Computed values

With a dielectric-dependent hybrid + SOC, we obtain for CaHf0.5Sn0.5O3/CaSnO3 on SrTiO3(001) (remark: this method failed a lab check: barrier for electrons) a conduction band offset ΔEc (positive if lower in CaHf0.5Sn0.5O3) of -1.99 eV.
Calculations on the Ga0.875In0.125Sb/GaSb interface grown on GaSb(001) with HSE06 + SOC yield a conduction band offset ΔEc (positive if lower in Ga0.875In0.125Sb) of 0.0846 eV, a valence band offset ΔEv (positive if lower in GaSb) of 0.0518 eV, a calculated band gap Eg of Ga0.875In0.125Sb of 0.453 eV and a calculated band gap Eg of GaSb of 0.589 eV.
Calculations on In0.9375Al0.0625As0.875Sb0.125/In0.8125Al0.1875As0.6875Sb0.3125 on GaSb(001) with HSE06 + SOC yield a conduction band offset ΔEc (positive if lower in In0.9375Al0.0625As0.875Sb0.125) of 0.277 eV, a valence band offset ΔEv (positive if lower in In0.8125Al0.1875As0.6875Sb0.3125) of -0.103 eV, a calculated band gap Eg of In0.9375Al0.0625As0.875Sb0.125 of 0.250 eV and a calculated band gap Eg of In0.8125Al0.1875As0.6875Sb0.3125 of 0.424 eV.
Calculations on the GaP0.5As0.5/GaP interface grown on GaAs0.125P0.875(001) with HSE06 + SOC yield a conduction band offset ΔEc (positive if lower in GaP0.5As0.5) of -0.0655 eV, a valence band offset ΔEv (positive if lower in GaP) of 0.347 eV, a calculated band gap Eg of GaP0.5As0.5 of 1.87 eV and a calculated band gap Eg of GaP of 2.15 eV.